amorphous HfO$_{2}$ with 6.7 OH/nm², reaction O-H* + MoO2Br2 → O-MoO2Br* + HBr, 1.19 nm² periodic slab, gas held at 10 Pa; transition-state theory on HSE06-D3(BJ)//r2SCAN+rVV10 (remark: not checked against measurements; one patch of a glass that a learned potential made; with estimated vibrations); log10 of the rate coefficient for desorption of the gaseous product in s⁻¹ at 250 °C 12.9